Computed values

formula, system, method, mean Bader charge of Al [e], mean Bader charge of Zr [e], mean Bader charge of O [e]
polar orthorhombic ZrO2 (space group 29) with cation-site Al at 6.25% and compensating O vacancies on 1.56% of the O sublattice, "on a (001) polar-phase template at +3% epitaxial strain, in its own energetically favored orientation, one Zr30Al2O63 quasirandom configuration", r²SCAN+rVV10, 2.59, 2.69, -1.36